[r2SCAN+rVV10] polar orthorhombic (Pca21) HfO2 with Al on 12.5% of the cation sites, Si on 6.25% of the cation sites and compensating vacancies on 3.12% of the O sites, stress-free, one quasi-random Hf26Al4Si2O62 cell (remark: not checked against measurements; uncertain, as one strain is very soft): B_H = 190 GPa, G_H = 80 GPa
[r2SCAN+rVV10] polar o-ZrO2 co-doped on the cation sublattice with La (3.12%) and Ta (3.12%), stress-free, one quasi-random Zr30LaTaO64 cell (remark: not checked against measurements): B_H = 204 GPa, G_H = 105 GPa